DFT results

| compound | theory | remark | result |
|---|---|---|---|
| scission of surface-bound CHCCHCC into surface-bound CHCC and CHC on the Al/Co termination of CoAl(110) | harmonic transition-state theory on r2SCAN+rVV10//rev-vdW-DF2 | the same calculation in rev-vdW-DF2 missed its lab check on barriers; the slab's lower magnetic state isn't used | log10 k_f(200 °C) in s⁻¹ -4.0; log10 k_f(300 °C) in s⁻¹ -1.0; log10 k_f(400 °C) in s⁻¹ 1.2; 300 °C reverse rate constant per site at unit coverages, log10(k/s⁻¹) 5.7 |
| scission of chemisorbed COH into adsorbed CO and adsorbed H on CsCl-type RuSi(110) with Ru/Si termination | harmonic transition-state theory on r2SCAN+rVV10//rev-vdW-DF2 | the same calculation in rev-vdW-DF2 missed its lab check on barriers | log10 k_f(200 °C) in s⁻¹ 6.0; log10 k_f(300 °C) in s⁻¹ 7.2; log10 k_f(400 °C) in s⁻¹ 8.1; 300 °C reverse rate constant per site at unit coverages, log10(k/s⁻¹) -6.2 |
| MoOF4(ads) → MoF4(ads) + O(ads) on the Mo(111) surface | harmonic transition-state theory on rev-vdW-DF2 | this method missed its lab check on barriers; it probably has a faster way to split; a reactant or product has no intact minimum; further bonds break past the saddle | log10 k_f(200 °C) in s⁻¹ 4.9; log10 k_f(300 °C) in s⁻¹ 6.4; log10 k_f(400 °C) in s⁻¹ 7.4; log10 of the reaction probability per incident gas molecule at 300 °C 0.0 |
| formation of Ti(CH3)* and CH4* from Ti(CH3)2* and H* on the silicon-terminated TiSi(210) surface (indexed with b < c < a) | harmonic transition-state theory on RPBE//rev-vdW-DF2 | the saddle is only one stage's, and another may be higher; a lower minimum lies just before the saddle; DFT didn't follow the whole path | log10 of the forward rate constant in s⁻¹ at 200 °C, per site at unit coverages 5.4; log10 of the forward rate constant in s⁻¹ at 300 °C, per site at unit coverages 6.8; log10 of the forward rate constant in s⁻¹ at 400 °C, per site at unit coverages 7.7 |
| the reaction CH2CNC* → CH2C* + CN* on Co(0001) | harmonic transition-state theory on rev-vdW-DF2 | this method missed its lab check on barriers | log10 k_f(200 °C) in s⁻¹ 10.4; log10 k_f(300 °C) in s⁻¹ 11.0; log10 k_f(400 °C) in s⁻¹ 11.4; 300 °C reverse rate constant per site at unit coverages, log10(k/s⁻¹) 3.2 |
| the reaction cyclo[CH2CH2CHCHCH2CHCHCH]* → cyclo[CH2CHCHCHCH2CHCHCH]* + H* on Al-terminated θ-CuAl2(001) | harmonic transition-state theory on optB88-vdW//rev-vdW-DF2 | the same calculation in rev-vdW-DF2 missed its lab check on barriers | log10 k_f(200 °C) in s⁻¹ 2.5; log10 k_f(300 °C) in s⁻¹ 4.3; log10 k_f(400 °C) in s⁻¹ 5.6; 300 °C reverse rate constant per site at unit coverages, log10(k/s⁻¹) 4.6 |
| CH2(ads) → CH(ads) + H(ads) on the Cu(111) surface | harmonic transition-state theory on r2SCAN+rVV10//rev-vdW-DF2 | the same calculation in rev-vdW-DF2 missed its lab check on barriers | log10 k_f(200 °C) in s⁻¹ 3.6; log10 k_f(300 °C) in s⁻¹ 5.2; log10 k_f(400 °C) in s⁻¹ 6.3; 300 °C reverse rate constant per site at unit coverages, log10(k/s⁻¹) 8.3 |
| cyclo[C(CH(CH2)(CH3))CHCHC(CH3)CHCH](ads) → cyclo[C(C(CH2)(CH3))CHCHC(CH3)CHCH](ads) + H(ads) on Ru(10-15) | harmonic transition-state theory on rev-vdW-DF2 | this method missed its lab check on barriers | log10 k_f(200 °C) in s⁻¹ 10.4; log10 k_f(300 °C) in s⁻¹ 10.8; log10 k_f(400 °C) in s⁻¹ 11.1; 300 °C reverse rate constant per site at unit coverages, log10(k/s⁻¹) 4.0 |
| reaction Al(CH3)(Cp)* → Al(CH3)* + (Cp)* on Al-terminated Al3Ta(110) | harmonic transition-state theory on rev-vdW-DF2 | this method missed its lab check on barriers; the saddle has no imaginary mode on a rigid slab | log10 k_f(200 °C) in s⁻¹ 9.4; log10 k_f(300 °C) in s⁻¹ 10.0; log10 k_f(400 °C) in s⁻¹ 10.4; 300 °C reverse rate constant per site at unit coverages, log10(k/s⁻¹) 9.7 |
| the reaction SiBrI* → SiBr* + I* on Si-terminated tetragonal MoSi2(112) | harmonic transition-state theory on optB88-vdW//rev-vdW-DF2 | the same calculation in rev-vdW-DF2 missed its lab check on barriers | log10 k_f(200 °C) in s⁻¹ 11.5; log10 k_f(300 °C) in s⁻¹ 11.6; log10 k_f(400 °C) in s⁻¹ 11.7 |
| CH2NH(ads) → CHNH(ads) + H(ads) on the Rh(111) surface | harmonic transition-state theory on RPBE//rev-vdW-DF2 | - | log10 k_f(200 °C) in s⁻¹ 8.8; log10 k_f(300 °C) in s⁻¹ 9.6; log10 k_f(400 °C) in s⁻¹ 10.1; 300 °C reverse rate constant per site at unit coverages, log10(k/s⁻¹) 6.9; log10 of the reaction probability per incident gas molecule at 300 °C -1.6 |
| elementary step AlCl2I* → AlClI* + Cl* at the Al/Ir-terminated (110) surface of IrAl | harmonic transition-state theory on optB88-vdW//rev-vdW-DF2 | the same calculation in rev-vdW-DF2 missed its lab check on barriers; the saddle has no imaginary mode on a rigid slab; the saddle is mainly another motion than the bond's breaking | log10 k_f(200 °C) in s⁻¹ 7.7; log10 k_f(300 °C) in s⁻¹ 8.5; log10 k_f(400 °C) in s⁻¹ 9.1; 300 °C reverse rate constant per site at unit coverages, log10(k/s⁻¹) 11.4; log10 of the reaction probability per incident gas molecule at 300 °C 0.0 |
| the reaction SiCl2F2* → SiClF2* + Cl* on Ni/Si-terminated NiSi(111) | harmonic transition-state theory on rev-vdW-DF2 | this method missed its lab check on barriers | log10 k_f(200 °C) in s⁻¹ 5.9; log10 k_f(300 °C) in s⁻¹ 7.0; log10 k_f(400 °C) in s⁻¹ 7.8; 300 °C reverse rate constant per site at unit coverages, log10(k/s⁻¹) -4.8; log10 of the reaction probability per incident gas molecule at 300 °C -6.5 |
| Cl loss from SiHCl2* to give SiHCl* and Cl* on the Si-terminated (210) facet of HfSi (axis convention b < c < a) | harmonic transition-state theory on r2SCAN+rVV10//rev-vdW-DF2 | the same calculation in rev-vdW-DF2 missed its lab check on barriers | log10 k_f(200 °C) in s⁻¹ 11.3; log10 k_f(300 °C) in s⁻¹ 11.6; log10 k_f(400 °C) in s⁻¹ 11.8; 300 °C reverse rate constant per site at unit coverages, log10(k/s⁻¹) 8.2 |
| reaction NO* → N* + O* on N-terminated ε-TaN(10-11) | harmonic transition-state theory on rev-vdW-DF2 | this method missed its lab check on barriers | log10 k_f(200 °C) in s⁻¹ 10.8; log10 k_f(300 °C) in s⁻¹ 11.2; log10 k_f(400 °C) in s⁻¹ 11.5; 300 °C reverse rate constant per site at unit coverages, log10(k/s⁻¹) -13.7 |
| the reaction NO* → N* + O* on Al/Ni-terminated NiAl(110) | harmonic transition-state theory on rev-vdW-DF2 | this method missed its lab check on barriers | log10 k_f(200 °C) in s⁻¹ 10.4; log10 k_f(300 °C) in s⁻¹ 10.8; log10 k_f(400 °C) in s⁻¹ 11.1; 300 °C reverse rate constant per site at unit coverages, log10(k/s⁻¹) -11.2 |
| breakup of surface-bound O2 into 2 adsorbed O on RuAl(100) terminated by Al | harmonic transition-state theory on rev-vdW-DF2 | this method missed its lab check on barriers; it probably has a faster way to split; the saddle is mainly another motion than the bond's breaking | log10 k_f(200 °C) in s⁻¹ 11.9; log10 k_f(300 °C) in s⁻¹ 11.9; log10 k_f(400 °C) in s⁻¹ 12.0; 300 °C reverse rate constant per site at unit coverages, log10(k/s⁻¹) -19.8; log10 of the reaction probability per incident gas molecule at 300 °C 0.0 |
| the reaction CoH(PF3)4* → Co(PF3)4* + H* on Si-terminated CoSi2(111) | harmonic transition-state theory on RPBE//rev-vdW-DF2 | the reactant is unbound in this method, so this means little | log10 k_f(200 °C) in s⁻¹ 0.3; log10 k_f(300 °C) in s⁻¹ 2.6; log10 k_f(400 °C) in s⁻¹ 4.3 |
| elementary step CH2CH* → C2H2* + H* at the Hf/N-terminated (100) surface of HfN | harmonic transition-state theory on rev-vdW-DF2 | this method missed its lab check on barriers; the program warned about an electronic state | log10 k_f(200 °C) in s⁻¹ 3.4; log10 k_f(300 °C) in s⁻¹ 5.1; log10 k_f(400 °C) in s⁻¹ 6.2; 300 °C reverse rate constant per site at unit coverages, log10(k/s⁻¹) 6.7 |
| AlCl3I(ads) → AlCl2I(ads) + Cl(ads) on Al-terminated γ-TiAl(110) | harmonic transition-state theory on optB88-vdW//rev-vdW-DF2 | the same calculation in rev-vdW-DF2 missed its lab check on barriers; only an estimate, as no saddle converged | log10 k_f(200 °C) in s⁻¹ 5.1; log10 k_f(300 °C) in s⁻¹ 6.3; log10 k_f(400 °C) in s⁻¹ 7.2; 300 °C reverse rate constant per site at unit coverages, log10(k/s⁻¹) 2.9 |
| reaction W((CH3)3CN)2(N(CH3)2)2* → W((CH3)3CN)2(N(CH3)2)* + N(CH3)2* on Si-terminated tetragonal WSi2(112) | harmonic transition-state theory on RPBE//rev-vdW-DF2 | - | log10 k_f(200 °C) in s⁻¹ 7.3; log10 k_f(300 °C) in s⁻¹ 8.3; log10 k_f(400 °C) in s⁻¹ 9.1; 300 °C reverse rate constant per site at unit coverages, log10(k/s⁻¹) -5.8; log10 of the reaction probability per incident gas molecule at 300 °C -15.4 |
| the reaction CH3NCCH2* → CH2CNCH2* + H* on Si-terminated IrSi(011) (axes b < a < c) | harmonic transition-state theory on r2SCAN+rVV10//rev-vdW-DF2 | the same calculation in rev-vdW-DF2 missed its lab check on barriers | log10 k_f(200 °C) in s⁻¹ -3.3; log10 k_f(300 °C) in s⁻¹ -0.5; log10 k_f(400 °C) in s⁻¹ 1.4; 300 °C reverse rate constant per site at unit coverages, log10(k/s⁻¹) 5.1; log10 of the reaction probability per incident gas molecule at 300 °C 0.0 |
| BHCl2(ads) → BHCl(ads) + Cl(ads) on the W(110) surface | harmonic transition-state theory on r2SCAN+rVV10//rev-vdW-DF2 | the same calculation in rev-vdW-DF2 missed its lab check on barriers | log10 k_f(200 °C) in s⁻¹ 12.6; log10 k_f(300 °C) in s⁻¹ 12.7; log10 k_f(400 °C) in s⁻¹ 12.7; 300 °C reverse rate constant per site at unit coverages, log10(k/s⁻¹) 2.5; log10 of the reaction probability per incident gas molecule at 300 °C 0.0 |
| HN(CH3)2 formation on Al/Rh-terminated RhAl(110) via Al(N(CH3)2) + H → Al + HN(CH3)2 (all species adsorbed) | harmonic transition-state theory on optB88-vdW//rev-vdW-DF2 | the same calculation in rev-vdW-DF2 missed its lab check on barriers; the saddle is only one stage's, and another may be higher; DFT didn't follow the whole path | log10 of the forward rate constant in s⁻¹ at 200 °C, per site at unit coverages -0.3; log10 of the forward rate constant in s⁻¹ at 300 °C, per site at unit coverages 1.9; log10 of the forward rate constant in s⁻¹ at 400 °C, per site at unit coverages 3.5; 300 °C reverse rate constant per site at unit coverages, log10(k/s⁻¹) 10.3 |
| TiI2* + H* → TiI* + HI* on Al-terminated Al3Ti(110) | harmonic transition-state theory on r2SCAN+rVV10//rev-vdW-DF2 | the same calculation in rev-vdW-DF2 missed its lab check on barriers; only an estimate, as no saddle converged | log10 of the forward rate constant in s⁻¹ at 200 °C, per site at unit coverages -8.8; log10 of the forward rate constant in s⁻¹ at 300 °C, per site at unit coverages -5.0; log10 of the forward rate constant in s⁻¹ at 400 °C, per site at unit coverages -2.3; 300 °C reverse rate constant per site at unit coverages, log10(k/s⁻¹) 12.0 |
| the reaction SiBr4* → SiBr3* + Br* on Si-terminated Mo3Si(110) | harmonic transition-state theory on r2SCAN+rVV10//rev-vdW-DF2 | the same calculation in rev-vdW-DF2 missed its lab check on barriers; DFT didn't follow the whole path | log10 k_f(200 °C) in s⁻¹ 10.5; log10 k_f(300 °C) in s⁻¹ 10.9; log10 k_f(400 °C) in s⁻¹ 11.1; 300 °C reverse rate constant per site at unit coverages, log10(k/s⁻¹) -2.4; log10 of the reaction probability per incident gas molecule at 300 °C -0.4 |
| CH2CH(CH2)O(ads) → CH2CH(CH)O(ads) + H(ads) on the Ir(111) surface | harmonic transition-state theory on RPBE//rev-vdW-DF2 | - | log10 k_f(200 °C) in s⁻¹ 4.7; log10 k_f(300 °C) in s⁻¹ 6.1; log10 k_f(400 °C) in s⁻¹ 7.2; 300 °C reverse rate constant per site at unit coverages, log10(k/s⁻¹) 9.0 |
| SiH4* + Br* → SiH3* + HBr* on Si-terminated TaSi2(10-12) | harmonic transition-state theory on RPBE//rev-vdW-DF2 | only an estimate, as no saddle converged | log10 of the forward rate constant in s⁻¹ at 200 °C, per site at unit coverages -1.7; log10 of the forward rate constant in s⁻¹ at 300 °C, per site at unit coverages 1.0; log10 of the forward rate constant in s⁻¹ at 400 °C, per site at unit coverages 3.0; 300 °C reverse rate constant per site at unit coverages, log10(k/s⁻¹) 7.2 |
| decomposition of adsorbed cyclic CH(SiI)CHCHCHCH to adsorbed cyclopentadienyl and adsorbed SiI on the silicon-terminated (011) surface of PtSi (axes ordered b < a < c) | harmonic transition-state theory on r2SCAN+rVV10//rev-vdW-DF2 | the same calculation in rev-vdW-DF2 missed its lab check on barriers | log10 k_f(200 °C) in s⁻¹ 5.1; log10 k_f(300 °C) in s⁻¹ 6.6; log10 k_f(400 °C) in s⁻¹ 7.7; 300 °C reverse rate constant per site at unit coverages, log10(k/s⁻¹) 9.4 |
| AlHCl(ads) → AlH(ads) + Cl(ads) on the Ni(111) surface | harmonic transition-state theory on r2SCAN+rVV10//rev-vdW-DF2 | the same calculation in rev-vdW-DF2 missed its lab check on barriers | log10 k_f(200 °C) in s⁻¹ 12.0; log10 k_f(300 °C) in s⁻¹ 12.1; log10 k_f(400 °C) in s⁻¹ 12.1; 300 °C reverse rate constant per site at unit coverages, log10(k/s⁻¹) 10.1 |
| the reaction CHCHO* → HCO* + CH* on Pt(111) | harmonic transition-state theory on r2SCAN+rVV10//rev-vdW-DF2 | the same calculation in rev-vdW-DF2 missed its lab check on barriers | log10 k_f(200 °C) in s⁻¹ 5.3; log10 k_f(300 °C) in s⁻¹ 6.7; log10 k_f(400 °C) in s⁻¹ 7.6; 300 °C reverse rate constant per site at unit coverages, log10(k/s⁻¹) -0.3 |
| elementary step SiF2CH3* → SiFCH3* + F* on the Si-terminated (011) surface of MnP-type RhSi (axes b < a < c) | harmonic transition-state theory on r2SCAN+rVV10//rev-vdW-DF2 | the same calculation in rev-vdW-DF2 missed its lab check on barriers; the saddle has no imaginary mode on a rigid slab | log10 k_f(200 °C) in s⁻¹ 11.6; log10 k_f(300 °C) in s⁻¹ 11.7; log10 k_f(400 °C) in s⁻¹ 11.7; 300 °C reverse rate constant per site at unit coverages, log10(k/s⁻¹) 7.8 |